Simulation summary

InGaZnO4 quenched into the amorphous state at 3 K ps⁻¹, Ga atom (bonded to 5 O; 3.88 Å from the defect) at an O vacancy (charge +2; the missing O was bonded to 1 In, 1 Ga and 2 Zn; nearest metals Zn at 2.2 Å, In at 2.5 Å, Ga at 2.7 Å, Zn at 3.0 Å and In at 3.5 Å) by r²SCAN (remark: such values missed their lab check; a learned potential made the glass; includes a lasting rearrangement of the glass) => quadrupole coupling C_Q of ⁷¹Ga 17.3 MHz, field-gradient asymmetry η 0.29
non-crystalline In–Ga–Zn oxide with [In]:[Ga]:[Zn] = 1:3:6, Ga atom (bonded to 4 O; 3.65 Å from the defect) at an O vacancy (charge 0; the missing O was bonded to 1 Ga and 3 Zn; nearest metals Zn at 1.5 Å, Ga at 1.5 Å, Zn at 2.0 Å, Zn at 2.3 Å and Zn at 3.4 Å) by r²SCAN (remark: such values missed their lab check; a learned potential made the glass) => quadrupole coupling C_Q of ⁷¹Ga -15.1 MHz, field-gradient asymmetry η 0.41
non-crystalline In–Ga–Zn oxide with [In]:[Ga]:[Zn] = 1:4:1, Ga atom (bonded to 5 O at 1.87 to 2.04 Å) (the higher in coupling of 2 such), defect-free, quenched sample 1 by HSE06 on r²SCAN geometries (remark: such values missed their lab check; a learned potential made the glass) => quadrupole coupling C_Q of ⁷¹Ga 20.9 MHz
amorphous In-Ga oxide (In:Ga = 1:1), Ga atom (bonded to 4 O at 1.84 to 1.90 Å), defect-free, quenched sample 4 by HSE06 on r²SCAN geometries (remark: such values missed their lab check; a learned potential made the glass; the sign means little, as η is near 1) => quadrupole coupling C_Q of ⁷¹Ga 7.1 MHz
non-crystalline In–Ga–Zn oxide with [In]:[Ga]:[Zn] = 4:2:3, Ga atom (bonded to 5 O; 3.75 Å from the defect) at an O vacancy (charge +2; the missing O was bonded to 1 In, 1 Ga and 1 Zn; nearest metals Zn at 2.0 Å, Ga at 2.5 Å, In at 2.5 Å, Zn at 3.2 Å and Ga at 3.6 Å) by r²SCAN (remark: such values missed their lab check; a learned potential made the glass) => quadrupole coupling C_Q of ⁷¹Ga -17.2 MHz, field-gradient asymmetry η 0.57
Ga2O3 in the amorphous phase, Ga atom (bonded to 5 O at 1.86 to 2.01 Å), defect-free, quenched sample 4 by HSE06 on r²SCAN geometries (remark: such values missed their lab check; a learned potential made the glass; the sign means little, as η is near 1) => quadrupole coupling C_Q of ⁷¹Ga 3.6 MHz
non-crystalline In–Ga–Zn oxide with [In]:[Ga]:[Zn] = 2:2:1, Ga atom (bonded to 5 O at 1.84 to 2.31 Å), defect-free, quenched sample 3 by r²SCAN (remark: such values missed their lab check; a learned potential made the glass) => quadrupole coupling C_Q of ⁷¹Ga -23.6 MHz, field-gradient asymmetry η 0.23
amorphous In-Ga-Zn oxide (In:Ga:Zn = 5:1:3), Ga atom (bonded to 4 O; 2.36 Å from the defect) at interstitial H (charge -1; as a hydroxyl; nearest metals Ga at 2.4 Å, Ga at 2.5 Å, In at 2.6 Å, Zn at 3.0 Å and In at 3.1 Å) by HSE06 on r²SCAN geometries (remark: such values missed their lab check; a learned potential made the glass; it may ionize in a larger cell; metals trap two of the electrons, and in HSE06 such forms are almost never as stable as charge +1; includes a lasting rearrangement of the glass) => quadrupole coupling C_Q of ⁷¹Ga 19.7 MHz
amorphous ternary oxide containing indium and gallium in a mole ratio of 1 to 5, Ga atom (bonded to 4 O at 1.78 to 1.89 Å), defect-free, quenched sample 2 by r²SCAN with semicore states (remark: such values missed their lab check; a learned potential made the glass) => quadrupole coupling C_Q of ⁷¹Ga 14.3 MHz
non-crystalline In–Ga–Zn oxide with [In]:[Ga]:[Zn] = 1:2:1, Ga atom (bonded to 5 O; 3.65 Å from the defect) at an O vacancy holding one H (charge -1; as H on metal; the missing O was bonded to 1 In, 2 Ga and 1 Zn; nearest metals Ga at 1.6 Å, In at 1.8 Å, Ga at 2.1 Å, Zn at 2.6 Å and Zn at 3.6 Å) by r²SCAN (remark: such values missed their lab check; a learned potential made the glass; metals trap two of the electrons, and in HSE06 such forms are almost never as stable as charge +1) => quadrupole coupling C_Q of ⁷¹Ga 26.6 MHz, field-gradient asymmetry η 0.11
amorphous ternary oxide containing indium and gallium in a mole ratio of 3 to 1, Ga atom (bonded to 5 O; 2.27 Å from the defect) at interstitial H (charge -1; as H on metal; nearest metals In at 1.7 Å, Ga at 2.3 Å, In at 3.0 Å, Ga at 3.2 Å and Ga at 3.2 Å) by HSE06 on r²SCAN geometries (remark: such values missed their lab check; a learned potential made the glass; the structure isn't a minimum in HSE06; usually not the lowest form at this charge; includes a lasting rearrangement of the glass) => quadrupole coupling C_Q of ⁷¹Ga -11.3 MHz
non-crystalline In–Ga–Zn oxide with [In]:[Ga]:[Zn] = 1:3:2, Ga atom (bonded to 4 O at 1.81 to 1.88 Å), defect-free, quenched sample 1 by r²SCAN (remark: such values missed their lab check; a learned potential made the glass) => quadrupole coupling C_Q of ⁷¹Ga 11.5 MHz, field-gradient asymmetry η 0.61
amorphous In-Ga-Zn oxide (In:Ga:Zn = 3:1:2), Ga atom (bonded to 5 O; 3.66 Å from the defect) at interstitial H (charge -1; as H on metal; nearest metals In at 1.7 Å, Zn at 2.4 Å, Zn at 2.4 Å, Zn at 2.5 Å and In at 2.8 Å) by HSE06 on r²SCAN geometries (remark: such values missed their lab check; a learned potential made the glass; usually not the lowest form at this charge; the sign means little, as η is near 1) => quadrupole coupling C_Q of ⁷¹Ga 9.9 MHz
amorphous ternary oxide containing gallium and zinc in a mole ratio of 1 to 1, Ga atom (bonded to 4 O; 3.52 Å from the defect) at interstitial H (charge +1; as a hydroxyl; nearest metals Zn at 2.3 Å, Zn at 2.4 Å, Zn at 2.5 Å, Zn at 2.8 Å and Zn at 3.2 Å) by LAK on r²SCAN geometries (remark: such values missed their lab check; a learned potential made the glass) => quadrupole coupling C_Q of ⁷¹Ga 13.0 MHz
non-crystalline In–Ga–Zn oxide with [In]:[Ga]:[Zn] = 2:1:2, Ga atom (bonded to 4 O at 1.82 to 1.90 Å), defect-free, quenched sample 1 by LAK on r²SCAN geometries (remark: such values missed their lab check; a learned potential made the glass) => quadrupole coupling C_Q of ⁷¹Ga 17.8 MHz